Computed values

| Formula | Space group | System | Functional | Remark | Result |
|---|---|---|---|---|---|
| OH⁻ attack on a SiF$_{3}$-NHSi(CH$_{3}$)$_{3}$ cluster representing SiCN with Si–N bond rupture in aqueous medium | - | plus 3 explicit H2O, etchant conc. 1 M, proceeding associatively | ωB97M-V/SMD//B3LYP-D4 | this method missed its lab check; another path, with a much lower barrier, may be taken instead; ωB97M-V's Si-N barriers are far below those from measured etch rates | gas-phase electronic contribution to the activation free energy at 25 °C 103.4 kJ/mol; implicit-solvent correction to the activation free energy at 25 °C -42.7 kJ/mol; zero-point energy contribution to the Gibbs free energy of activation at 25 °C -11.2 kJ/mol; thermal enthalpy component of the free energy barrier at 25 °C -2.8 kJ/mol; −TΔS‡ at 25 °C 5.6 kJ/mol |
| amorphous HfO$_{2}$ surface with OH at an areal density of 6.7 nm⁻² | - | surface O atom (bonded to 3 Hf, and to Si of the adsorbate; 3.5 Å below the adsorbate-free surface's top heavy atom) beside intact adsorbed SiH3Cl, adsorption density 0.84 nm⁻² | r2SCAN on r2SCAN+rVV10 geometries | one small patch, and a learned potential made the glass; at best metastable, as a reacted form is lower | ground-state QTAIM charge of O -1.47 e; final-state partial charge on O from Bader analysis, including the charge of the core hole -0.89 e |
| Al$_{2}$SiO$_{5}$ in non-crystalline form | - | reaction Si-O + HCl → Si-Cl + H-O of one molecule with one Si-O bond, at one 1.61 Å bond picked for a low product, with the attacked Si bonded to 4 O, and the leaving O to 1 Si and 1 Al at an angle of 113° to the bond, in the product | r2SCAN+rVV10 | a learned potential made the glass; other bonds change too; the molecule splits at another bond first | net atomic charge on the attacked Si (Bader) 3.17 e; AIM charge on the departing oxygen atom -1.42 e; net Bader charge on the reacting molecule's Cl -0.76 e; AIM charge on the hydrogen atom being transferred 0.61 e |
| an extra Rh atom in silicon-rich hydrogenated amorphous silicon nitride (SiN:H) with 13% H | - | charge +1, Fermi level at mid-gap, mean over cells' lowest sites | DD-PBE0 on r2SCAN geometries | not checked against measurements; the glass is a bond-switching model; the glass settled further in some cells | solution energy relative to a free Rh atom -3.79 eV |
| amorphous In-Ga-Zn oxide (In:Ga:Zn = 10:1:1) | - | O atom (bonded to 4 In; 3.76 Å from the defect) at interstitial H (charge -1; as a hydroxyl; nearest metals In at 2.5 Å, In at 2.7 Å, In at 2.8 Å, Ga at 2.8 Å and Ga at 2.9 Å) | r2SCAN | such values missed their lab check; a learned potential made the glass; it may ionize in a larger cell; metals trap two of the electrons, and in HSE06 such forms are almost never as stable as charge +1 | C_Q(¹⁷O) -1.24 MHz; EFG asymmetry parameter η 0.71 |
| monoclinic O$_{2}$Zr | #14 | tin incorporated on the zirconium sublattice (Sn$_\text{Zr}$), total spin moment of 0 μB in the 0 charge state and 1 μB in the -1 charge state | HISS | one charge is never the lowest (negative U); such values missed their lab check | vertical absorption energy for exciting an electron from the defect at charge -1 to the conduction band 2.24 eV |
| orthorhombic antipolar HfO$_{2}$ (space group No. 61, Pbca) containing aluminum on 12.5% of its cation sites and charge-balancing oxygen vacancies on 3.12% of its O sites | - | in-plane lattice fixed to the polar phase's (001) plane at 0% biaxial strain, most stable orientation of this phase, one Hf$_{28}$Al$_{4}$O$_{62}$ special quasirandom structure | r2SCAN+rVV10 | - | CN_eff(Al) 5.2; mean bond length around Al 1.941 Å; CN_eff(Hf) 6.6; mean bond length around Hf 2.127 Å; CN_eff(O) 3.3; mean bond length around O 2.099 Å |
| GaN(10-10) passivated by one OH on each outermost Ga and one H on each outermost N, with 6.1 HCl per nm² adsorbed | - | lateral cell area of 0.99 nm² | HSE06//r2SCAN+rVV10 | a rebuilt layer, which a real surface needn't reach | VBM of the upper half of the slab vs. vacuum -7.88 eV; vacuum-referenced CBM projected on the upper half of the slab -4.38 eV |
| amorphous Si$_{3}$N$_{4}$ with NH$_{2}$ and NH surface densities of 4.3 and 4.3 nm⁻² | - | etch step (*N)2(*NH)Si(NH2) + HF(g) + HF(g) → (*N)(*NH)SiF(NH2) + *NH + HF(g) (HF breaking the Si-N back bond (to *N), with a second HF as the proton's relay), Si center with Si-N distances of 1.71, 1.71, 1.81 and 1.85 Å before reaction, 1.81 Å bond cleaved, 1.16 nm² simulation cell | r2SCAN+rVV10 | a proton is already shared or passed in the adsorbed state; one patch of a glass that a learned potential made; one site of one small amorphous model; the surface is metastable, as it has a lower form | ZPE correction to the activation energy from the adsorbed state 0.05 eV; ZPE correction to the coadsorption energy of both molecules before reaction 0.19 eV |
| GeSe$_{2}$ in non-crystalline form | - | one CO molecule, saddle point at a single cell's diffusion bottleneck, whose center is 2.15 Å from the closest atom of the guest-free glass, closest contact d(C–Se) = 3.03 Å | r2SCAN+rVV10 | a learned potential made the glass | atoms-in-molecules (AIM) net molecular charge -0.08 e; intramolecular bond length 1.140 Å; largest single-atom displacement of the glass network 1.10 Å; E$_{strain}$ (glass) 0.39 eV |
| Si$_{2}$Zr | #63 | antimony interstitial defect (Sb$_\text{i}$) | r2SCAN | not checked against measurements; it pushes an atom of Si off its site | solution energy of Sb relative to bulk Sb 4.13 eV |
| isolated slab of 6 cation layers cleaved from bulk Fm-3m fluorite CeO$_{2}$ parallel to (100) | - | 29 Å² surface cell, 3 HF added to each of the top and bottom faces | r2SCAN+rVV10 | not checked against measurements | average bond length in cation layer 1 from the surface (averaged over both surfaces) 2.322 Å; average bond length in cation layer 2 from the surface (averaged over both surfaces) 2.348 Å; average bond length in cation layer 3 from the surface (averaged over both surfaces) 2.350 Å |
| B1-phase ZnO with Li occupying 8.33% and B occupying 8.33% of cation sites | - | fully relaxed Zn$_{40}$Li$_{4}$B$_{4}$O$_{48}$ supercell, one special quasi-random structure | r2SCAN+rVV10 | - | average QTAIM atomic charge of Zn 1.33 e; average QTAIM atomic charge of B 2.41 e; average QTAIM atomic charge of Li 0.90 e; average QTAIM atomic charge of O -1.39 e |
| Ir atom dissolved interstitially in amorphous SrTiO$_{3}$ | - | E$_{F}$ halfway between the valence and conduction band edges | PBEsol on r2SCAN geometries | not checked against measurements; a learned potential made the glass | preferred charge state 1 e |
| H$_{2}$ on EtCp-precovered Rh(211) (2.2 EtCp/nm²) | - | simulation cell of 1.78 nm² in the surface plane | optB88-vdW//rev-vdW-DF2 | the same calculation in rev-vdW-DF2 missed its lab check on clean surfaces; it may split as it lands; the search may have missed a lower arrangement of the layer | adsorption energy E$_{ads}$ (negative = bound) -0.14 eV |
| Si$_{0.5}$Ge$_{0.5}$(100)-(2×1):Cl (one Cl per dimer atom) | - | etch step (*Ge)SiCl3 + *Ge-Cl → *Ge + *Ge + SiCl4(g) (SiCl4 leaving, with a neighbour's Cl; once the site has reacted with 2 Cl2), at the Si that starts bonded to Cl at 2.07, Cl at 2.07, Cl at 2.08, Cl at 2.68 and Ge at 2.55 Å, whose 2.55 Å bond breaks, 1.22 nm² cell | HSE06-D3(BJ)//r2SCAN+rVV10 | includes the strain of a crowded layer; its k-points omit Γ, so the gap may be too wide; one random arrangement of the alloy | theoretical initial thin-slab band gap including surface states 1.98 eV; highest occupied orbital energy of the initial slab on the absolute vacuum scale -6.77 eV; pre-reaction lowest unoccupied energy level of the slab with respect to vacuum -4.79 eV; theoretical gap between the highest occupied and lowest unoccupied levels of the thin slab at the TS, including surface states 1.48 eV |